DFT results

## aluminum nitride AlN, As_{Al}, charge +1, spin 1/2, about Cs symmetry, nucleus: Al with 4 N at 1.87 to 1.91 Å, 1.91 Å from the atom with the most spin
HSE06 results
remark: this charge is never the stable one
quadrupole coupling eQVzz/h of ²⁷Al: 4.41 MHz
field-gradient asymmetry η: 0.66
net spin on the atom (in its Voronoi cell): 0.004 electrons
net s spin on the atom (in its PAW sphere): -0.001 electrons
net d spin on the atom (in its PAW sphere): 0.001 electrons